Computed values

Compound, System, Theory, Remark, Isotropic hyperfine parameter a for ¹⁷O [MHz], Electron–nuclear dipolar coupling constant T for ¹⁷O (A∥ = A_iso + 2T) [MHz], ∫(ρ↑ − ρ↓) dV over the atom's Voronoi cell [electrons]
sapphire (aluminum oxide), "Ga–vacancy complex (Ga_Al–V_O), charge +1, spin 1/2, about C1 symmetry, nucleus: O with 3 Al at 1.86 to 1.97 Å and 1 Ga at 1.90 Å, 1.9 Å from the atom with the most spin", PBEsol on HSE06 geometries, this charge is never the stable one, -18.4, -6.23, 0.039